Calculated properties

With rev-vdW-DF2, we obtain for CH3CH2C(C)(O)CHCHC adsorbed on Rh(211) a nearest-neighbour C_ads–Rh_surf distance of 1.94 Å, a nearest-neighbour O_ads–Rh_surf distance of 2.08 Å, a longest C–C bond in the adsorbed species of 1.54 Å and a C–O bond distance in the adsorbate of 1.48 Å.